Crystal & Space group & Case & Method & Result \\
\hline
InGa$_{2}$Y$_{3}$N$_{6}$ & Amm2 & - & r2SCAN & atomic volume 15.0 Å^3/atom \\
Ba2CdSeO6 & Fm-3m & - & vdW-DF3-opt2 & frequency of the lowest Γ-point optical mode (negative values denote imaginary frequencies) 31.49 cm⁻¹ \\
BaSi$_{7}$P$_{10}$ & P1 & - & PBEsol+D3 & m$_{h}$* (harmonic average over directions) 1.141 m0 \\
InGaSe2 & R-3m & - & r2SCAN & atomic volume 23.9 Å^3/atom \\
Ta$_{7}$Ru & I4/mmm & - & HSE06 & DOS within ~0.2 eV of E$_{F}$ 0.677 states/eV per atom \\
NbRu3O8 & C2/m & +2% biaxial strain in the (001) plane, other dimensions held & PBEsol & DOS within ~0.4 eV of E$_{F}$ 0.738 states/eV per atom; elastic strain energy 14.59 meV/atom; direction-averaged in-plane stress σ$_{ip}$ (positive for tension) 10.84 GPa \\
Sc4As3 & R-3m & at 4 GPa & r2SCAN & DOS within ~0.2 eV of E$_{F}$ 0.438 states/eV per atom \\
Pd6AuAl2 & Fmmm & - & r2SCAN & atomic volume 14.9 Å^3/atom \\